HSE06 hybrid DFT gives the Cu1 In1 S4 Si1(110) surface (I-4) (S-terminated, with Si beneath, from the bulk band edges) an E_vac − E_VBM of 6.72 eV.

r2SCAN+U gives the (110) surface of Ga2CrMoO6 (C2/c) (ending in O over Cr, from the bulk band edges) an E_vac − E_VBM of 5.79 eV.

r2SCAN meta-GGA predicts that the B2 Cs1 Nb1 O6(010) surface (Pmn2_1) (O-terminated, with Cs and Nb beneath, from the bulk band edges) has an E_vac − E_VBM of 6.07 eV.

r2SCAN+rVV10 gives the In1 Sc1 Se3 Zn1(011) surface (Cmcm) (Zn-terminated, with 2 Se beneath, from the bulk band edges) an E_vac − E_VBM of 4.87 eV.

HSE06 hybrid DFT predicts that the Ba2 O13 Ti6(001) surface (C2/m) (O-terminated, with Ti (out of BaTi) and O beneath, from the bulk band edges) has an E_vac − E_VBM of 3.49 eV.

HSE06 hybrid DFT predicts that the (001) surface of Cd2Sn2SbP3 (C2) (ending in half a plane of Sb over Cd, from the bulk band edges) has an E_vac − E_VBM of 4.76 eV.

r2SCAN meta-GGA gives the P4 Pd1 Si3(110) surface (I-42m) (Si2P2-terminated, with PdSiP2 beneath, from the bulk band edges) an E_vac − E_VBM of 5.06 eV.

HSE06 hybrid DFT gives the Ba2 La1 Mo1 O6(11-1) surface (C2/m) (O-terminated, with Ba beneath, from the bulk band edges) an E_vac − E_VBM of 2.52 eV.

r2SCAN meta-GGA gives the Rb3NpO4(OH)2·H2O(011) surface (P2_1/c) (RbO-terminated, with half a layer of H and H beneath, from the bulk band edges) an E_vac − E_VBM of 4.91 eV.

r2SCAN meta-GGA gives the Al1 Co1 Dy3 S7(10-10) surface (P6_3) (terminated by half a layer of Co, with S, S, S, Dy, Dy, S, AlS, Dy, S, S, S, S, Dy, AlS, S, Dy, Dy, S, S, S and 2 Co beneath, from the bulk band edges) (remark: 4f levels left out) an E_vac − E_VBM of 5.83 eV.

HSE06 hybrid DFT gives the Br5 K1 Pb2(001) surface (I4/mcm) (terminated by half a layer of K, with 2 Br beneath, from the bulk band edges) an E_vac − E_VBM of 6.12 eV.

r2SCAN meta-GGA gives the Cu1 Nd1 S3 Sr1(001) surface (Pnma) (Sr-terminated, with S beneath, from the bulk band edges) (remark: 4f levels left out) an E_vac − E_VBM of 3.11 eV.

HSE06 hybrid DFT predicts that the Bi1 P1 Sr2 Zn1(100) surface (P2_1/m) (P-terminated, with Sr beneath, from the bulk band edges) has an E_vac − E_VBM of 3.37 eV.

r2SCAN+U gives the Tutton salt Cs2Fe(SO4)2·6H2O(10-2) surface (terminated by H (out of OH), with O, 2 H, H, O (out of OH) and OH beneath, from the bulk band edges) an E_vac − E_VBM of 4.70 eV.

r2SCAN+rVV10 predicts that the Ca6 Se1 Te5(010) surface (C2/m) (Ca2Te2-terminated, with Ca2TeSe beneath, from the bulk band edges) has an E_vac − E_VBM of 5.04 eV.

HSE06 hybrid DFT gives the Ba2 O7 V2(11-1) surface (C2/m) (terminated by 2 O, with V beneath, from the bulk band edges) an E_vac − E_VBM of 7.85 eV.

r2SCAN+rVV10 predicts that the (121) surface of C4H14MnN8O6 (P-1) (ending in O over H, from the bulk band edges) has an E_vac − E_VBM of 5.30 eV.

HSE06 hybrid DFT predicts that the (011) surface of Rb2AgNbS4 (Fddd) (ending in Rb over S, from the bulk band edges) has an E_vac − E_VBM of 4.80 eV.

r2SCAN meta-GGA gives the Bi3 Nb1 O7(010) surface (P-1) (Bi-terminated, with Bi and O beneath, from the bulk band edges) an E_vac − E_VBM of 4.25 eV.

r2SCAN meta-GGA predicts that the La3 N11 Si6(111) surface (P4bm) (La-terminated, with 2 N beneath, from the bulk band edges) has an E_vac − E_VBM of 3.73 eV.

r2SCAN meta-GGA predicts that the (110) surface of rock-salt CsF (Fm-3m) (ending in half a plane of CsF over CsF, from the bulk band edges) has an E_vac − E_VBM of 5.79 eV.

r2SCAN meta-GGA predicts that the (001) surface of Ag(AsF6)F (Pnma) (ending in 2 F over F, As (out of AsF2), F, 2 F (out of AsF2) and F, from the bulk band edges) (remark: The electron affinity lies outside the usual range, so it may be wrong) has an E_vac − E_VBM of 10.67 eV.

HSE06 hybrid DFT predicts that the F6 Ga1 In1 Ni1(11-22) surface (P312) (F-terminated, with NiInGaF4 beneath, from the bulk band edges) has an E_vac − E_VBM of 6.86 eV.

r2SCAN meta-GGA gives the F6 Ni1 Rh1(0001) surface (R-3) (terminated by half a layer of Ni, with 3 F beneath, from the bulk band edges) an E_vac − E_VBM of 8.65 eV.

HSE06 hybrid DFT gives the Ca1 Cr1 F6(0001) surface (R-3) (terminated by half a layer of Ca, with 3 F beneath, from the bulk band edges) an E_vac − E_VBM of 10.28 eV.

HSE06 hybrid DFT gives the orthorhombic BaSi2(010) surface (Pnma) (Si-terminated, with Ba2Si2 beneath, from the bulk band edges) an E_vac − E_VBM of 4.10 eV.

HSE06 hybrid DFT gives the (310) surface of Ba2CaMgAl2F14 (C2/c) (ending in 3 F over 2 F, from the bulk band edges) an E_vac − E_VBM of 10.33 eV.

r2SCAN meta-GGA predicts that the Cu2 S2 Se2 Si1 Zn1(110) surface (C2) (terminated by half a layer of Zn, with S beneath, from the bulk band edges) has an E_vac − E_VBM of 5.21 eV.

r2SCAN+rVV10 gives the Ba2 Ca1 In2 P4(010) surface (C2/m) (Ba2 Ca1 In2 P4-terminated, with Ba2 Ca1 In2 P4 beneath, from the bulk band edges) an E_vac − E_VBM of 3.68 eV.

r2SCAN+rVV10 predicts that the (001) surface of C14H10Li2O6 (P21/c) (ending in H over H, H and O, from the bulk band edges) has an E_vac − E_VBM of 4.69 eV.

r2SCAN meta-GGA predicts that the (101) surface of HfTiO4 (I-4m2) (ending in O over Ti, from the bulk band edges) has an E_vac − E_VBM of 7.99 eV.

r2SCAN meta-GGA gives the grossite CaAl4O7(20-1) surface (Al-terminated, with 2 O beneath, from the bulk band edges) an E_vac − E_VBM of 7.10 eV.